formula  case  theory  remark  result
O-vacancy defect near the interface of an amorphous ZrO$_{2}$ film on amorphous Al$_{2}$O$_{3}$  0.1 Å into the amorphous Al2O3 from interface 1, at a site bonded to 2 Al + 1 Zr  HSE06  one site in one model; includes a wider rearrangement of the stack; not converged with the cell's size; a lower structure may be missing; this method missed its lab check  effective correlation energy U (charge +1) -1.25 eV
TiN(111) surface with every next-layer N site occupied by NH  reaction N-H* + TiBr4 → N-TiBr3* + HBr (first ligand exchange), 0.93 nm² cell  RPBE//r2SCAN+rVV10  not checked against measurements  adsorption energy before reaction (negative if bound) -0.25 eV; reaction energy (from the separated reactants to the separated products) 1.14 eV; reaction energy (from the separated reactants to the separated products, at the best site found) 0.37 eV; reaction energy (from the separated reactants to the adsorbed products, before desorption) 1.12 eV; desorption energy of the gaseous product 0.02 eV
antimony-doped GaAs (F-43m) with a dopant concentration of 3.4×10²⁰ atoms/cm³ (1.56% of the arsenic replaced)  periodic array of neutral dopants, at the undoped r2SCAN lattice  r²SCAN  not checked against measurements  calculated change in the band gap from the dopants' lattice strain alone -0.032 eV
Ga-Zn-O in the amorphous phase (Ga:Zn at. ratio 1:1)  O atom (bonded to 2 Ga and 1 Zn; 3.29 Å from the defect) at an O vacancy with one H 2.4 Å away (charge -1; as H on metal; the missing O was bonded to 1 Ga and 2 Zn; the metals nearest to the vacant site are Ga at 1.4 Å, Zn at 1.6 Å, Zn at 1.7 Å, Ga at 3.3 Å and Ga at 3.4 Å)  LAK on r2SCAN geometries  such values missed their lab check; a learned potential made the glass; metals trap two of the electrons  quadrupole coupling C_Q of ¹⁷O 3.59 MHz
tetragonal (P42/nmc) HfO2 with Ba on 6.25% of the cation sites and W on 6.25% of the cation sites  stress-free, one quasi-random Hf28Ba2W2O64 cell  r2SCAN+rVV10  not checked against measurements; the tetragonal cell is distorted, and is tetragonal only on average  Hill bulk modulus 202 GPa; Hill shear modulus 59 GPa
zinc-blende SiC (3C, F-43m) with 6.25% Se substitution on the C sublattice (3.0×10²¹ dopants/cm³)  periodic array of neutral dopants, at the undoped r2SCAN lattice, no spin-orbit coupling  HSE06 on r2SCAN geometries  this method missed its lab check  optical effective mass (undoped host with as many electrons in rigid bands) 0.452 m_e; unscreened plasma energy (undoped host with as many electrons in rigid bands) 4.29 eV
low-density amorphous InGaZnO$_{4}$ (5.24 g/cm³)  Zn atom (bonded to 5 O; 3.76 Å from the defect) at an O vacancy with one H 3.1 Å away (charge -1; as H on metal; the missing O was bonded to 1 In, 2 Ga and 1 Zn; the metals nearest to the vacant site are Zn at 1.6 Å, In at 2.0 Å, Ga at 2.3 Å, In at 3.2 Å and Ga at 3.4 Å)  r²SCAN  not checked against measurements; a learned potential made the glass; it may ionize in a larger cell; metals trap two of the electrons, and in HSE06 such forms are almost never as stable as charge +1; without the cell's charged background, about 0.2 eV higher per unit of positive charge; with the core hole its sign may differ  initial-state Zn 1s binding-energy shift (relative to its element's mean in the defect-free film) -0.56 eV; initial-state Zn 1s binding-energy shift (relative to the same atom without the defect) -0.11 eV
reaction chd* → cyclo[CH2CHCHCHCHCH]* + H* on Ru(0001) precovered with 1.9 (MeCp) per nm²  1.59 nm² cell, chd: 1,3-cyclohexadiene  r2SCAN+rVV10//rev-vdW-DF2  the same calculation in rev-vdW-DF2 missed its lab check on clean surfaces' barriers; the clean surface's cell may differ in width  energy of the transition state less that on the clean surface, both relative to the gas 0.66 eV